With r²SCAN with HSE06 band edges, we obtain for an Au substitutional on Ga in ordered Ga0.75Al0.25P (No. 215) (atomically ordered alloy) (remark: spin-orbit coupling matters here, and is left out; less sure for a partly filled d or f shell) a transition level above valence band (+1/0) of 0.16 eV, a transition level below conduction band (+1/0) of 2.12 eV, a transition level above valence band (0/-1) of 0.76 eV, a transition level below conduction band (0/-1) of 1.52 eV, a transition level above valence band (-1/-2) of 1.27 eV and a transition level below conduction band (-1/-2) of 1.02 eV.